formula & case & method & remark & result \\
\hline
clean Cu(111) & reaction Hf(NEtMe)4 → C12H31HfN4* + H* (by C-H scission; Hf(NEtMe)4 = tetrakis(ethylmethylamido)hafnium) at a full inhibitor layer of acetylacetone (enol) (bound by Hacac → C5H7O2* + ½ H2; 2.7 per nm²), less one molecule per cell,, surface cell area 1.48 nm² & r2SCAN+rVV10 & not checked against measurements; a product has no bond to the surface, and might desorb; the inhibitors move aside, over an unknown barrier & energy of the adsorbed products relative to the separated reactants -0.18 eV \\
clean amorphous InGaZnO$_4$ surface & surface In atom (bonded to 3 O, and to C of the adsorbate; 0.5 Å below the adsorbate-free surface's top heavy atom) beside reacted ZnMe2 (split into CH3Zn (on O) and CH3 (on In)), at a coverage of 0.86/nm² & PBEsol ΔSCF on r2SCAN+rVV10 geometries & its lab check passed, but had no case like this; one small patch, and a learned potential made the glass; other products may be lower & binding energy offset of the indium 3d5/2 photoemission peak from the substrate's own peak -0.02 eV \\
Sb-doped polar orthorhombic HfO$_2$ (Pca2₁) with Sb on 18.8% of cation sites and charge-compensating vacancies on 4.69% of O sites & cell and ions relaxed to zero stress, single Hf$_{26}$Sb$_6$O$_{61}$ SQS cell & HSE06 & not checked against measurements & calculated bandgap (counting any defect levels) 3.60 eV \\
gaseous Mo(C5H4tBu)2Cl2 & from the crystal with space group P21 & r2SCAN on an unrelaxed geometry taken from a crystal & - & energy of the S = 1 state relative to the S = 0 state 120 kJ/mol \\